According to HSE, vanadium (V, which isn't a vacancy) on Si's site in 3C-SiC [F-43m] (3C polytype, charge 0, spin 1/2, about D2d symmetry, nucleus: V with 4 C at 1.96 Å, part of the defect and with the most spin) (remark: transition-metal guests' couplings missed their lab check; the orbital term is left out, and may be large) has a weakest principal component of the vanadium-51 hyperfine coupling of 33.0 MHz, an A(⁵¹V) principal value (second largest in magnitude) of 33.0 MHz, a principal ⁵¹V hyperfine coupling constant of largest magnitude of -250 MHz and an isotropic hyperfine coupling of vanadium-51 due to core polarisation of -250 MHz.